TaAlN2 [P-3m1]
functional: GGA-PBE
density of states within about 0.2 eV of the Fermi level: 0.219 states/eV per atom
mean Fermi velocity: 5.157 10⁵ m/s

hexagonal VNb2CN2 [P-6m2]
functional: GGA-PBE
density of states within about 0.2 eV of the Fermi level: 0.428 states/eV per atom